First-principles data

Au5FBr4 (space group I4/mmm) / SevenNet-0 (machine-learned potential) (remark: doubtful: it relaxed to a cell whose proportions differ from the given one's by over 8%; without LO-TO splitting) / highest phonon wavenumber at q = 0 (without LO–TO splitting): 158 1/cm